20 nm P-doped Si layer (1×10²¹ cm⁻³) on a substrate doped with Ga (1×10¹⁸ cm⁻³) after annealing at 1250 °C for 0.003 s / VASP (LDA) / amount of drive-in: 10.9 nm / R_sheet: 195 Ω/sq / profile abruptness at Xj: 1.13 nm/decade / active dopant concentration at the surface: 44.4 10¹⁹ cm⁻³
30 nm Si layer doped with 1×10²¹ cm⁻³ As on a substrate doped with 1×10¹⁷ cm⁻³ B after annealing at 1250 °C for 0.0025 s with 2 times the interstitial concentration / VASP (LDA) / amount of drive-in: 2.79 nm / R_sheet: 185 Ω/sq / profile abruptness at Xj: 0.308 nm/decade / active dopant concentration at the surface: 25.1 10¹⁹ cm⁻³